Simulation summary

According to r2SCAN, Sc₂CF₂ (space group R3̄m, No. 166) has a formation energy of -2.7 eV/atom.